First-principles data

Formula, Symmetry, Case, Theory, Remark, Result
VHg2, I4/mmm, -, MACE-MPA-0 (machine-learned potential), -, highest zone-centre vibration of the computed cell 168.3 cm⁻¹
Hg2MnZnS2Se2, P1, +1.5% (001) biaxial strain, DFT-PBEsol, -, "highest zone-centre vibration of the computed cell 281.2 cm⁻¹; largest spin moment on one atom 4.088 μB; energy relative to the unstrained cell 2.928 meV/atom; mean in-plane stress, positive in tension 1.302 GPa"
zinc-blende ScN, -, -, DFT-PBEsol, -, highest zone-centre vibration of the computed cell 609.9 cm⁻¹
Ga4AlPN3Sb, Cm, -, DFT-r2SCAN, -, highest zone-centre vibration of the computed cell 619.7 cm⁻¹
BaPb3F8, Pm-3m, -, DFT-HSE06, -, highest zone-centre vibration of the computed cell 328.9 cm⁻¹
tetragonal scheelite LuNbO4, -, -, PET-OMAD-S (machine-learned potential), -, highest zone-centre vibration of the computed cell 756.6 cm⁻¹
ordered K0.5Rb1.5LiBi, Pm, -, DFT-HSE06, -, highest zone-centre vibration of the computed cell 413.7 cm⁻¹; energy of mixing from Rb2LiBi and K2LiBi in the Cmcm structure 2.222 meV/atom
H2AsPZrO6, P3m1, -, MACE-MPA-0+D3(BJ) (machine-learned potential), -, highest zone-centre vibration of the computed cell 2496 cm⁻¹
elpasolite K2NaInF6, -, -, DFT-PBEsol, -, highest zone-centre vibration of the computed cell 520.8 cm⁻¹
TaNbNi, P4/nmm, -, DFT-PBEsol, "doubtful: the k-mesh, or the interpolation on it, may be too coarse", highest zone-centre vibration of the computed cell 248.0 cm⁻¹
BaSrH2N2, Amm2, -, r2SCAN+D3(BJ), -, highest zone-centre vibration of the computed cell 3275 cm⁻¹
B1 MgSe, -, -, DFT-r2SCAN, -, highest zone-centre vibration of the computed cell 328.4 cm⁻¹
AlGaP2O8, C2, -, DFT-PBEsol, -, highest zone-centre vibration of the computed cell 1186 cm⁻¹; energy of mixing from GaPO4 and AlPO4 in the C2221 structure 0.470 meV/atom
Zr2VTa, R-3m, -, DFT-HSE06, "not the ground state; doubtful: the cells may be in different spin or electronic states, so their differences needn't come from the stated change", highest zone-centre vibration of the computed cell 218.3 cm⁻¹
Rb2CaBr2I2, I4/mmm, -, DFT-r2SCAN, -, highest zone-centre vibration of the computed cell 226.5 cm⁻¹
Fe4GaZn, P-1, -, MACE-MPA-0 (machine-learned potential), -, highest zone-centre vibration of the computed cell 244.7 cm⁻¹
PbCdSn2Te4, Pmmm, -, DFT-r2SCAN, -, highest zone-centre vibration of the computed cell 115.9 cm⁻¹
ordered Hg0.5Zn0.5Se0.25S0.75, C2, -, DFT-HSE06, -, highest zone-centre vibration of the computed cell 304.4 cm⁻¹; energy of mixing from HgZnS2 and HgZnSe2 in the I-42d structure 3.941 meV/atom
ordered Cs0.5Na2.5H2F, Cmmm, -, SevenNet-l3i5 (machine-learned potential), -, highest zone-centre vibration of the computed cell 1035 cm⁻¹
La6Tl3In, Pmm2, -, PET-OMAD-S (machine-learned potential), -, highest zone-centre vibration of the computed cell 131.6 cm⁻¹; energy of mixing from La3In2 and La3Tl2 in the Immm structure -0.929 meV/atom
BaCdAu2Zn, F222, -, MACE-MPA-0 (machine-learned potential), -, highest zone-centre vibration of the computed cell 126.9 cm⁻¹
InCl2Br, Cm, -, PET-OMat-S+D3(BJ) (machine-learned potential), -, highest zone-centre vibration of the computed cell 260.8 cm⁻¹
Ag2Zn2In2Se3S3, P1, -, DFT-r2SCAN, -, highest zone-centre vibration of the computed cell 336.4 cm⁻¹; energy of mixing from AgZnInS3 and AgZnInSe3 in the Cm structure 3.759 meV/atom
ordered Hf0.5Zr0.5Cl2, Pm, -, r2SCAN+D3(BJ), -, highest zone-centre vibration of the computed cell 335.6 cm⁻¹; energy of mixing from ZrCl2 and HfCl2 in the R3m structure -0.123 meV/atom
CrHfAs2, P-3m1, -1% (0001) biaxial strain, PET-OMat-S (machine-learned potential), -, "highest zone-centre vibration of the computed cell 237.1 cm⁻¹; energy relative to the unstrained cell 1.878 meV/atom; mean in-plane stress, positive in tension -1.393 GPa"
RbCrTe2, R3m, -, PET-OMat-S (machine-learned potential), -, highest zone-centre vibration of the computed cell 216.9 cm⁻¹
BiSb3O8, C2, -, DFT-r2SCAN, -, highest zone-centre vibration of the computed cell 788.3 cm⁻¹; energy of mixing from BiO2 and SbO2 in the C2/c structure -114.9 meV/atom
CsGaAsH, P3m1, -, DFT-r2SCAN, -, highest zone-centre vibration of the computed cell 1664 cm⁻¹
ordered Cd0.5Hg0.5SbAs, Pm, -, PET-OMat-S (machine-learned potential), doubtful: it relaxed to a cell whose proportions differ from the given one's by over 8%, highest zone-centre vibration of the computed cell 201.5 cm⁻¹; energy of mixing from HgSbAs and CdSbAs in the R3m structure 15.59 meV/atom
In4PbGe3Te4, Cm, -, r2SCAN+rVV10, -, highest zone-centre vibration of the computed cell 250.5 cm⁻¹; energy of mixing from InGeTe and InPbTe in the R-3m structure -2.661 meV/atom
BiSbTe2I2, Pm, -, PET-OMat-S+D3(BJ) (machine-learned potential), -, highest zone-centre vibration of the computed cell 169.9 cm⁻¹; energy of mixing from BiTeI and SbTeI in the P3m1 structure -0.538 meV/atom
zinc-blende ZnO, -, -, HISS, -, highest zone-centre vibration of the computed cell 586.1 cm⁻¹